Computed values

compound  symmetry  case  method  remark  result
cubic VMn<sub>2</sub>As(1 1 0) surface  Fm-3m, No. 225  8.0 Å film  PBEsol+DMFT  -  largest lasting moment of a d shell in the paramagnet 1.131 μB; largest instantaneous moment of a d shell 2.272 μB; mass enhancement of the quasiparticles 1.907
tetragonal BaVO<sub>2</sub>H  P4/mmm, No. 123  -  PBEsol+DMFT  -  largest lasting moment of a d shell in the paramagnet 1.924 μB; largest instantaneous moment of a d shell 2.215 μB
fluorite-type PtSn2  Fm-3m  V substituting for Pt, 1 in 8  PBEsol+DMFT  -  largest lasting moment of a d shell in the paramagnet 2.340 μB; largest instantaneous moment of a d shell 2.809 μB
tetragonal Y<sub>4</sub>MnRe<sub>5</sub>Ni<sub>2</sub>Si<sub>8</sub>  I-42m, No. 121  -  PBEsol+DMFT  -  largest lasting moment of a d shell in the paramagnet 2.665 μB; largest instantaneous moment of a d shell 3.026 μB
Pt2CuAl  P4/mmm  Mn substituting for Cu, 1 in 8  PBEsol+DMFT  -  largest lasting moment of a d shell in the paramagnet 3.742 μB; largest instantaneous moment of a d shell 3.871 μB
VSnS4  P2/c  neutral S vacancy (next to 2 Sn and 1 V), 24-atom cell  PBEsol+DMFT  -  largest lasting moment of a d shell in the paramagnet 1.737 μB; largest instantaneous moment of a d shell 2.266 μB
NbCoAs  Pnma  -  PBEsol+DMFT  -  largest lasting moment of a d shell in the paramagnet 0.186 μB; largest instantaneous moment of a d shell 1.723 μB; mass enhancement of the quasiparticles 1.291
Fe-langasite Ba<sub>3</sub>Fe<sub>3</sub>Si<sub>2</sub>TaO<sub>14</sub>  -  neutral V<sub>Ba</sub>, 46-atom cell  PBEsol+DMFT  not the ground state  largest lasting moment of a d shell in the paramagnet 4.670 μB; largest instantaneous moment of a d shell 4.700 μB
tetragonal Hf<sub>2</sub>FeIr<sub>2</sub>CuGa<sub>2</sub>  P-4m2, No. 115  -  PBEsol+DMFT  -  largest lasting moment of a d shell in the paramagnet 0.725 μB; largest instantaneous moment of a d shell 1.815 μB
orthorhombic Cr<sub>3</sub>B<sub>4</sub>  Immm, No. 71  -  PBEsol+DMFT  -  largest lasting moment of a d shell in the paramagnet 0.274 μB; largest instantaneous moment of a d shell 1.885 μB; mass enhancement of the quasiparticles 1.296
MgTl2CoF6  Fm-3m  Pb substituting for Tl, 1 in 6  PBEsol+DMFT  -  largest lasting moment of a d shell in the paramagnet 2.956 μB; largest instantaneous moment of a d shell 2.964 μB
wurtzite MnSe(10-10) surface  -  3.6 Å film  PBEsol+DMFT  not the ground state  largest lasting moment of a d shell in the paramagnet 4.828 μB; largest instantaneous moment of a d shell 4.846 μB
trigonal FeCoNi<sub>2</sub>(11-20) surface  P-3m1, No. 164  4.9 Å film  PBEsol+DMFT  -  largest lasting moment of a d shell in the paramagnet 2.779 μB; largest instantaneous moment of a d shell 2.908 μB
RuNi6Cu  P4/mmm  -  PBEsol+DMFT  -  largest lasting moment of a d shell in the paramagnet 0.355 μB; largest instantaneous moment of a d shell 1.558 μB
CoPd2  Immm  (110) surface, 10.9 Å film  PBEsol+DMFT  -  largest lasting moment of a d shell in the paramagnet 1.931 μB; largest instantaneous moment of a d shell 2.021 μB
SrNbO3  R-3c  (11-20) surface, 5.7 Å film  PBEsol+DMFT  -  largest lasting moment of a d shell in the paramagnet 0.458 μB; largest instantaneous moment of a d shell 1.506 μB; mass enhancement of the quasiparticles 1.529